Computed values

YGaAl2N4 (#25), +3.6% uniaxial strain along [010]
functional: optPBE-vdW
energy relative to the unstrained structure: 6.184 meV/atom
longitudinal stress in uniaxial tension (+) or compression (−): 4.128 GPa

Ca4AsSeSCl (I-4m2), -0.5% uniaxial strain along [100]
functional: PET-MAD-S 1.6 (machine-learned potential)
energy relative to the unstrained structure: 0.193 meV/atom
longitudinal stress in uniaxial tension (+) or compression (−): -0.520 GPa